- tetragonal B8Ir8Na5 (0 0 1) surface (I4/mmm, No. 139): r2SCAN+rVV10 surface formation energy 0.23 J/m2
- tetragonal Cu4O5 (1 0 2) surface (P-4m2, No. 115): DFT-PBEsol surface formation energy 0.75 J/m2